First-principles data

Within PET-OMat, harmonic, on a structure that the potential relaxed and DFT didn't, LaFe4Si2 (P63/mmc) is found to have a wavenumber of the lowest-lying q = 0 optical phonon computed with an ML potential (negative for an unstable mode) of 63 cm⁻¹, a maximum phonon frequency at Γ from a machine-learned interatomic potential (no NAC) of 336 cm⁻¹, a minimum phonon frequency over cell-doubling q-points with a machine-learned interatomic potential (negative values denote imaginary frequencies) of 34 cm⁻¹, a MLIP minimum phonon frequency ω_min (negative if imaginary, otherwise 0) of 0 cm⁻¹, a highest phonon wavenumber calculated with a machine-learning force field of 345 cm⁻¹ and a mean phonon frequency ⟨ω⟩ (MLIP) of 218 cm⁻¹.
BaInNb2N5 (Pna21) was studied in PET-MAD, harmonic, on a structure that the potential relaxed and DFT didn't, where its wavenumber of the lowest-lying q = 0 optical phonon computed with an ML potential (negative for an unstable mode) equals 33 cm⁻¹, its maximum phonon frequency at Γ from a machine-learned interatomic potential (no NAC) equals 939 cm⁻¹, its minimum phonon frequency over cell-doubling q-points with a machine-learned interatomic potential (negative values denote imaginary frequencies) equals -8 cm⁻¹ and its highest phonon wavenumber calculated with a machine-learning force field equals 939 cm⁻¹.
Within a learned potential, harmonic, on a structure that the potential relaxed and DFT didn't, GaFe2Rb3O6 (P21, #4) is found to have a wavenumber of the lowest-lying q = 0 optical phonon computed with an ML potential (negative for an unstable mode) of 37 cm⁻¹, a maximum phonon frequency at Γ from a machine-learned interatomic potential (no NAC) of 824 cm⁻¹, a minimum phonon frequency over cell-doubling q-points with a machine-learned interatomic potential (negative values denote imaginary frequencies) of 11 cm⁻¹, a MLIP minimum phonon frequency ω_min (negative if imaginary, otherwise 0) of 0 cm⁻¹, a highest phonon wavenumber calculated with a machine-learning force field of 826 cm⁻¹ and a mean phonon frequency ⟨ω⟩ (MLIP) of 286 cm⁻¹.
Gd2Ca2O5 (C2/m, #12) was studied in PET-OMat, harmonic, on a structure that the potential relaxed and DFT didn't, where its wavenumber of the lowest-lying q = 0 optical phonon computed with an ML potential (negative for an unstable mode) equals 18 cm⁻¹, its maximum phonon frequency at Γ from a machine-learned interatomic potential (no NAC) equals 547 cm⁻¹, its minimum phonon frequency over cell-doubling q-points with a machine-learned interatomic potential (negative values denote imaginary frequencies) equals 11 cm⁻¹, its MLIP minimum phonon frequency ω_min (negative if imaginary, otherwise 0) equals 0 cm⁻¹, its highest phonon wavenumber calculated with a machine-learning force field equals 579 cm⁻¹ and its mean phonon frequency ⟨ω⟩ (MLIP) equals 270 cm⁻¹.
MoY3N5 (Pnma, #62) was studied in PET-MAD, harmonic, on a structure that the potential relaxed and DFT didn't, where its wavenumber of the lowest-lying q = 0 optical phonon computed with an ML potential (negative for an unstable mode) equals 30 cm⁻¹, its maximum phonon frequency at Γ from a machine-learned interatomic potential (no NAC) equals 907 cm⁻¹, its minimum phonon frequency over cell-doubling q-points with a machine-learned interatomic potential (negative values denote imaginary frequencies) equals 28 cm⁻¹, its MLIP minimum phonon frequency ω_min (negative if imaginary, otherwise 0) equals 0 cm⁻¹, its highest phonon wavenumber calculated with a machine-learning force field equals 908 cm⁻¹ and its mean phonon frequency ⟨ω⟩ (MLIP) equals 343 cm⁻¹.
Within PET-MAD, harmonic, on a structure that the potential relaxed and DFT didn't, NbY2O5 (C2/m, #12) is found to have a wavenumber of the lowest-lying q = 0 optical phonon computed with an ML potential (negative for an unstable mode) of 126 cm⁻¹, a maximum phonon frequency at Γ from a machine-learned interatomic potential (no NAC) of 731 cm⁻¹, a minimum phonon frequency over cell-doubling q-points with a machine-learned interatomic potential (negative values denote imaginary frequencies) of 56 cm⁻¹, a MLIP minimum phonon frequency ω_min (negative if imaginary, otherwise 0) of 0 cm⁻¹, a highest phonon wavenumber calculated with a machine-learning force field of 731 cm⁻¹ and a mean phonon frequency ⟨ω⟩ (MLIP) of 334 cm⁻¹.
AuTa3Sr (Pmma, #51) was studied in PET-MAD, harmonic, on a structure that the potential relaxed and DFT didn't, where its wavenumber of the lowest-lying q = 0 optical phonon computed with an ML potential (negative for an unstable mode) equals 6 cm⁻¹, its maximum phonon frequency at Γ from a machine-learned interatomic potential (no NAC) equals 157 cm⁻¹, its minimum phonon frequency over cell-doubling q-points with a machine-learned interatomic potential (negative values denote imaginary frequencies) equals 2 cm⁻¹, its MLIP minimum phonon frequency ω_min (negative if imaginary, otherwise 0) equals 0 cm⁻¹, its highest phonon wavenumber calculated with a machine-learning force field equals 163 cm⁻¹ and its mean phonon frequency ⟨ω⟩ (MLIP) equals 97 cm⁻¹.
Ag2HfGeO5 (P21/c) was studied in PET-MAD, harmonic, on a structure that the potential relaxed and DFT didn't, where its wavenumber of the lowest-lying q = 0 optical phonon computed with an ML potential (negative for an unstable mode) equals 39 cm⁻¹, its maximum phonon frequency at Γ from a machine-learned interatomic potential (no NAC) equals 860 cm⁻¹, its minimum phonon frequency over cell-doubling q-points with a machine-learned interatomic potential (negative values denote imaginary frequencies) equals 26 cm⁻¹, its MLIP minimum phonon frequency ω_min (negative if imaginary, otherwise 0) equals 0 cm⁻¹, its highest phonon wavenumber calculated with a machine-learning force field equals 869 cm⁻¹ and its mean phonon frequency ⟨ω⟩ (MLIP) equals 298 cm⁻¹.
La5Ni2As (P21/c) was studied in PET-MAD, harmonic, on a structure that the potential relaxed and DFT didn't, where its wavenumber of the lowest-lying q = 0 optical phonon computed with an ML potential (negative for an unstable mode) equals 25 cm⁻¹, its maximum phonon frequency at Γ from a machine-learned interatomic potential (no NAC) equals 144 cm⁻¹, its minimum phonon frequency over cell-doubling q-points with a machine-learned interatomic potential (negative values denote imaginary frequencies) equals 19 cm⁻¹, its MLIP minimum phonon frequency ω_min (negative if imaginary, otherwise 0) equals 0 cm⁻¹, its highest phonon wavenumber calculated with a machine-learning force field equals 144 cm⁻¹ and its mean phonon frequency ⟨ω⟩ (MLIP) equals 86 cm⁻¹.
Within PET-OMat, harmonic, on a structure that the potential relaxed and DFT didn't, Ti7Ge (P-6m2) is found to have a wavenumber of the lowest-lying q = 0 optical phonon computed with an ML potential (negative for an unstable mode) of 16 cm⁻¹, a maximum phonon frequency at Γ from a machine-learned interatomic potential (no NAC) of 306 cm⁻¹, a minimum phonon frequency over cell-doubling q-points with a machine-learned interatomic potential (negative values denote imaginary frequencies) of 8 cm⁻¹, a MLIP minimum phonon frequency ω_min (negative if imaginary, otherwise 0) of 0 cm⁻¹, a highest phonon wavenumber calculated with a machine-learning force field of 306 cm⁻¹ and a mean phonon frequency ⟨ω⟩ (MLIP) of 185 cm⁻¹.
NiLaB (Cmce, #64) was studied in PET-MAD, harmonic, on a structure that the potential relaxed and DFT didn't, where its wavenumber of the lowest-lying q = 0 optical phonon computed with an ML potential (negative for an unstable mode) equals 22 cm⁻¹, its maximum phonon frequency at Γ from a machine-learned interatomic potential (no NAC) equals 645 cm⁻¹, its minimum phonon frequency over cell-doubling q-points with a machine-learned interatomic potential (negative values denote imaginary frequencies) equals 20 cm⁻¹, its MLIP minimum phonon frequency ω_min (negative if imaginary, otherwise 0) equals 0 cm⁻¹, its highest phonon wavenumber calculated with a machine-learning force field equals 646 cm⁻¹ and its mean phonon frequency ⟨ω⟩ (MLIP) equals 237 cm⁻¹.
Within PET-MAD, harmonic, on a structure that the potential relaxed and DFT didn't, Bi2GeSe5 (P21/c, #14) is found to have a wavenumber of the lowest-lying q = 0 optical phonon computed with an ML potential (negative for an unstable mode) of 12 cm⁻¹, a maximum phonon frequency at Γ from a machine-learned interatomic potential (no NAC) of 318 cm⁻¹, a minimum phonon frequency over cell-doubling q-points with a machine-learned interatomic potential (negative values denote imaginary frequencies) of 6 cm⁻¹, a MLIP minimum phonon frequency ω_min (negative if imaginary, otherwise 0) of 0 cm⁻¹, a highest phonon wavenumber calculated with a machine-learning force field of 318 cm⁻¹ and a mean phonon frequency ⟨ω⟩ (MLIP) of 118 cm⁻¹.
Within PET-MAD, harmonic, on a structure that the potential relaxed and DFT didn't, In2CuSi2N5 (Cmc21, #36) is found to have a wavenumber of the lowest-lying q = 0 optical phonon computed with an ML potential (negative for an unstable mode) of 80 cm⁻¹, a maximum phonon frequency at Γ from a machine-learned interatomic potential (no NAC) of 1004 cm⁻¹, a minimum phonon frequency over cell-doubling q-points with a machine-learned interatomic potential (negative values denote imaginary frequencies) of 55 cm⁻¹, a MLIP minimum phonon frequency ω_min (negative if imaginary, otherwise 0) of 0 cm⁻¹, a highest phonon wavenumber calculated with a machine-learning force field of 1029 cm⁻¹ and a mean phonon frequency ⟨ω⟩ (MLIP) of 452 cm⁻¹.
Ba3YWAs5 (P-1) was studied in PET-MAD, harmonic, on a structure that the potential relaxed and DFT didn't, where its wavenumber of the lowest-lying q = 0 optical phonon computed with an ML potential (negative for an unstable mode) equals 37 cm⁻¹, its maximum phonon frequency at Γ from a machine-learned interatomic potential (no NAC) equals 288 cm⁻¹, its minimum phonon frequency over cell-doubling q-points with a machine-learned interatomic potential (negative values denote imaginary frequencies) equals 10 cm⁻¹, its MLIP minimum phonon frequency ω_min (negative if imaginary, otherwise 0) equals 0 cm⁻¹, its highest phonon wavenumber calculated with a machine-learning force field equals 293 cm⁻¹ and its mean phonon frequency ⟨ω⟩ (MLIP) equals 125 cm⁻¹.
Bi3Sn2Ag (P3m1, #156) was studied in PET-MAD, harmonic, on a structure that the potential relaxed and DFT didn't, where its wavenumber of the lowest-lying q = 0 optical phonon computed with an ML potential (negative for an unstable mode) equals 3 cm⁻¹, its maximum phonon frequency at Γ from a machine-learned interatomic potential (no NAC) equals 185 cm⁻¹, its minimum phonon frequency over cell-doubling q-points with a machine-learned interatomic potential (negative values denote imaginary frequencies) equals -14 cm⁻¹, its MLIP minimum phonon frequency ω_min (negative if imaginary, otherwise 0) equals -14 cm⁻¹ and its highest phonon wavenumber calculated with a machine-learning force field equals 188 cm⁻¹.
Within PET-MAD, harmonic, on a structure that the potential relaxed and DFT didn't, CuTaLaSi (Cmcm, #63) is found to have a wavenumber of the lowest-lying q = 0 optical phonon computed with an ML potential (negative for an unstable mode) of 71 cm⁻¹, a maximum phonon frequency at Γ from a machine-learned interatomic potential (no NAC) of 307 cm⁻¹, a minimum phonon frequency over cell-doubling q-points with a machine-learned interatomic potential (negative values denote imaginary frequencies) of 27 cm⁻¹, a MLIP minimum phonon frequency ω_min (negative if imaginary, otherwise 0) of 0 cm⁻¹, a highest phonon wavenumber calculated with a machine-learning force field of 307 cm⁻¹ and a mean phonon frequency ⟨ω⟩ (MLIP) of 150 cm⁻¹.
Within PET-OMat, harmonic, on a structure that the potential relaxed and DFT didn't, W2TiCoS6 (Pmmn, #59) is found to have a wavenumber of the lowest-lying q = 0 optical phonon computed with an ML potential (negative for an unstable mode) of 24 cm⁻¹, a maximum phonon frequency at Γ from a machine-learned interatomic potential (no NAC) of 427 cm⁻¹, a minimum phonon frequency over cell-doubling q-points with a machine-learned interatomic potential (negative values denote imaginary frequencies) of 10 cm⁻¹, a MLIP minimum phonon frequency ω_min (negative if imaginary, otherwise 0) of 0 cm⁻¹, a highest phonon wavenumber calculated with a machine-learning force field of 427 cm⁻¹ and a mean phonon frequency ⟨ω⟩ (MLIP) of 259 cm⁻¹.
Ga2SrBaSe5 (Pbca, #61) was studied in PET-MAD, harmonic, on a structure that the potential relaxed and DFT didn't, where its wavenumber of the lowest-lying q = 0 optical phonon computed with an ML potential (negative for an unstable mode) equals 40 cm⁻¹, its maximum phonon frequency at Γ from a machine-learned interatomic potential (no NAC) equals 286 cm⁻¹, its minimum phonon frequency over cell-doubling q-points with a machine-learned interatomic potential (negative values denote imaginary frequencies) equals 37 cm⁻¹, its MLIP minimum phonon frequency ω_min (negative if imaginary, otherwise 0) equals 0 cm⁻¹, its highest phonon wavenumber calculated with a machine-learning force field equals 286 cm⁻¹ and its mean phonon frequency ⟨ω⟩ (MLIP) equals 134 cm⁻¹.
Within PET-MAD, harmonic, on a structure that the potential relaxed and DFT didn't, In2Co2Si3 (R-3m, #166) is found to have a wavenumber of the lowest-lying q = 0 optical phonon computed with an ML potential (negative for an unstable mode) of 8 cm⁻¹, a maximum phonon frequency at Γ from a machine-learned interatomic potential (no NAC) of 449 cm⁻¹, a minimum phonon frequency over cell-doubling q-points with a machine-learned interatomic potential (negative values denote imaginary frequencies) of -27 cm⁻¹, a MLIP minimum phonon frequency ω_min (negative if imaginary, otherwise 0) of -27 cm⁻¹ and a highest phonon wavenumber calculated with a machine-learning force field of 473 cm⁻¹.
Within a learned potential, harmonic, on a structure that the potential relaxed and DFT didn't, Ga5BaSi3 (P21/m, #11) is found to have a wavenumber of the lowest-lying q = 0 optical phonon computed with an ML potential (negative for an unstable mode) of 18 cm⁻¹, a maximum phonon frequency at Γ from a machine-learned interatomic potential (no NAC) of 525 cm⁻¹, a minimum phonon frequency over cell-doubling q-points with a machine-learned interatomic potential (negative values denote imaginary frequencies) of 12 cm⁻¹, a MLIP minimum phonon frequency ω_min (negative if imaginary, otherwise 0) of 0 cm⁻¹, a highest phonon wavenumber calculated with a machine-learning force field of 525 cm⁻¹ and a mean phonon frequency ⟨ω⟩ (MLIP) of 195 cm⁻¹.
Within PET-MAD, harmonic, on a structure that the potential relaxed and DFT didn't, Cu4TiAs2P2 (R-3m, #166) is found to have a wavenumber of the lowest-lying q = 0 optical phonon computed with an ML potential (negative for an unstable mode) of 31 cm⁻¹, a maximum phonon frequency at Γ from a machine-learned interatomic potential (no NAC) of 344 cm⁻¹, a minimum phonon frequency over cell-doubling q-points with a machine-learned interatomic potential (negative values denote imaginary frequencies) of 16 cm⁻¹, a MLIP minimum phonon frequency ω_min (negative if imaginary, otherwise 0) of 0 cm⁻¹, a highest phonon wavenumber calculated with a machine-learning force field of 384 cm⁻¹ and a mean phonon frequency ⟨ω⟩ (MLIP) of 180 cm⁻¹.
NiHfAs2 (Pbam, #55) was studied in PET-MAD, harmonic, on a structure that the potential relaxed and DFT didn't, where its wavenumber of the lowest-lying q = 0 optical phonon computed with an ML potential (negative for an unstable mode) equals 39 cm⁻¹, its maximum phonon frequency at Γ from a machine-learned interatomic potential (no NAC) equals 245 cm⁻¹, its minimum phonon frequency over cell-doubling q-points with a machine-learned interatomic potential (negative values denote imaginary frequencies) equals 21 cm⁻¹, its MLIP minimum phonon frequency ω_min (negative if imaginary, otherwise 0) equals 0 cm⁻¹, its highest phonon wavenumber calculated with a machine-learning force field equals 245 cm⁻¹ and its mean phonon frequency ⟨ω⟩ (MLIP) equals 161 cm⁻¹.
Ir2Ba2S5 (Pca21, #29) was studied in PET-MAD, harmonic, on a structure that the potential relaxed and DFT didn't, where its wavenumber of the lowest-lying q = 0 optical phonon computed with an ML potential (negative for an unstable mode) equals 13 cm⁻¹, its maximum phonon frequency at Γ from a machine-learned interatomic potential (no NAC) equals 451 cm⁻¹, its minimum phonon frequency over cell-doubling q-points with a machine-learned interatomic potential (negative values denote imaginary frequencies) equals 6 cm⁻¹, its MLIP minimum phonon frequency ω_min (negative if imaginary, otherwise 0) equals 0 cm⁻¹, its highest phonon wavenumber calculated with a machine-learning force field equals 451 cm⁻¹ and its mean phonon frequency ⟨ω⟩ (MLIP) equals 210 cm⁻¹.
Within PET-OMat, harmonic, on a structure that the potential relaxed and DFT didn't, CoFeNb2 (P2/c, #13) is found to have a wavenumber of the lowest-lying q = 0 optical phonon computed with an ML potential (negative for an unstable mode) of 7 cm⁻¹, a maximum phonon frequency at Γ from a machine-learned interatomic potential (no NAC) of 292 cm⁻¹, a minimum phonon frequency over cell-doubling q-points with a machine-learned interatomic potential (negative values denote imaginary frequencies) of 2 cm⁻¹, a MLIP minimum phonon frequency ω_min (negative if imaginary, otherwise 0) of 0 cm⁻¹, a highest phonon wavenumber calculated with a machine-learning force field of 294 cm⁻¹ and a mean phonon frequency ⟨ω⟩ (MLIP) of 174 cm⁻¹.
AuTlSe (Pmma, #51) was studied in a learned potential, harmonic, on a structure that the potential relaxed and DFT didn't, where its wavenumber of the lowest-lying q = 0 optical phonon computed with an ML potential (negative for an unstable mode) equals 35 cm⁻¹, its maximum phonon frequency at Γ from a machine-learned interatomic potential (no NAC) equals 246 cm⁻¹, its minimum phonon frequency over cell-doubling q-points with a machine-learned interatomic potential (negative values denote imaginary frequencies) equals 18 cm⁻¹, its MLIP minimum phonon frequency ω_min (negative if imaginary, otherwise 0) equals 0 cm⁻¹, its highest phonon wavenumber calculated with a machine-learning force field equals 254 cm⁻¹ and its mean phonon frequency ⟨ω⟩ (MLIP) equals 89 cm⁻¹.
WSn2O7 (P21, #4) was studied in PET-MAD, harmonic, on a structure that the potential relaxed and DFT didn't, where its wavenumber of the lowest-lying q = 0 optical phonon computed with an ML potential (negative for an unstable mode) equals 26 cm⁻¹, its maximum phonon frequency at Γ from a machine-learned interatomic potential (no NAC) equals 1006 cm⁻¹, its minimum phonon frequency over cell-doubling q-points with a machine-learned interatomic potential (negative values denote imaginary frequencies) equals 11 cm⁻¹, its MLIP minimum phonon frequency ω_min (negative if imaginary, otherwise 0) equals 0 cm⁻¹, its highest phonon wavenumber calculated with a machine-learning force field equals 1015 cm⁻¹ and its mean phonon frequency ⟨ω⟩ (MLIP) equals 386 cm⁻¹.
Within a learned potential, harmonic, on a structure that the potential relaxed and DFT didn't, bismuth sesquioxide (P3, #143) is found to have a wavenumber of the lowest-lying q = 0 optical phonon computed with an ML potential (negative for an unstable mode) of 37 cm⁻¹, a maximum phonon frequency at Γ from a machine-learned interatomic potential (no NAC) of 583 cm⁻¹, a minimum phonon frequency over cell-doubling q-points with a machine-learned interatomic potential (negative values denote imaginary frequencies) of 32 cm⁻¹, a MLIP minimum phonon frequency ω_min (negative if imaginary, otherwise 0) of 0 cm⁻¹, a highest phonon wavenumber calculated with a machine-learning force field of 649 cm⁻¹ and a mean phonon frequency ⟨ω⟩ (MLIP) of 255 cm⁻¹.
BaSiBi2 (P21) was studied in a learned potential, harmonic, on a structure that the potential relaxed and DFT didn't, where its wavenumber of the lowest-lying q = 0 optical phonon computed with an ML potential (negative for an unstable mode) equals 5 cm⁻¹, its maximum phonon frequency at Γ from a machine-learned interatomic potential (no NAC) equals 561 cm⁻¹, its minimum phonon frequency over cell-doubling q-points with a machine-learned interatomic potential (negative values denote imaginary frequencies) equals 2 cm⁻¹, its MLIP minimum phonon frequency ω_min (negative if imaginary, otherwise 0) equals 0 cm⁻¹, its highest phonon wavenumber calculated with a machine-learning force field equals 561 cm⁻¹ and its mean phonon frequency ⟨ω⟩ (MLIP) equals 133 cm⁻¹.
MgNi2Bi (Cmcm) was studied in PET-OMat, harmonic, on a structure that the potential relaxed and DFT didn't, where its wavenumber of the lowest-lying q = 0 optical phonon computed with an ML potential (negative for an unstable mode) equals 49 cm⁻¹, its maximum phonon frequency at Γ from a machine-learned interatomic potential (no NAC) equals 280 cm⁻¹, its minimum phonon frequency over cell-doubling q-points with a machine-learned interatomic potential (negative values denote imaginary frequencies) equals 19 cm⁻¹, its MLIP minimum phonon frequency ω_min (negative if imaginary, otherwise 0) equals 0 cm⁻¹, its highest phonon wavenumber calculated with a machine-learning force field equals 284 cm⁻¹ and its mean phonon frequency ⟨ω⟩ (MLIP) equals 154 cm⁻¹.
Within PET-MAD, harmonic, on a structure that the potential relaxed and DFT didn't, Ca4AuSb3 (I-42d) is found to have a wavenumber of the lowest-lying q = 0 optical phonon computed with an ML potential (negative for an unstable mode) of -14 cm⁻¹, a maximum phonon frequency at Γ from a machine-learned interatomic potential (no NAC) of 244 cm⁻¹, a minimum phonon frequency over cell-doubling q-points with a machine-learned interatomic potential (negative values denote imaginary frequencies) of -5 cm⁻¹, a MLIP minimum phonon frequency ω_min (negative if imaginary, otherwise 0) of -14 cm⁻¹ and a highest phonon wavenumber calculated with a machine-learning force field of 244 cm⁻¹.
Within PET-MAD, harmonic, on a structure that the potential relaxed and DFT didn't, Zr2GeO6 (C2/c, #15) is found to have a wavenumber of the lowest-lying q = 0 optical phonon computed with an ML potential (negative for an unstable mode) of 96 cm⁻¹, a maximum phonon frequency at Γ from a machine-learned interatomic potential (no NAC) of 789 cm⁻¹, a minimum phonon frequency over cell-doubling q-points with a machine-learned interatomic potential (negative values denote imaginary frequencies) of 63 cm⁻¹, a MLIP minimum phonon frequency ω_min (negative if imaginary, otherwise 0) of 0 cm⁻¹, a highest phonon wavenumber calculated with a machine-learning force field of 850 cm⁻¹ and a mean phonon frequency ⟨ω⟩ (MLIP) of 397 cm⁻¹.
TaAl2CaS6 (P-1, #2) was studied in PET-OMat, harmonic, on a structure that the potential relaxed and DFT didn't, where its wavenumber of the lowest-lying q = 0 optical phonon computed with an ML potential (negative for an unstable mode) equals 2 cm⁻¹, its maximum phonon frequency at Γ from a machine-learned interatomic potential (no NAC) equals 524 cm⁻¹, its minimum phonon frequency over cell-doubling q-points with a machine-learned interatomic potential (negative values denote imaginary frequencies) equals 2 cm⁻¹, its MLIP minimum phonon frequency ω_min (negative if imaginary, otherwise 0) equals 0 cm⁻¹, its highest phonon wavenumber calculated with a machine-learning force field equals 526 cm⁻¹ and its mean phonon frequency ⟨ω⟩ (MLIP) equals 240 cm⁻¹.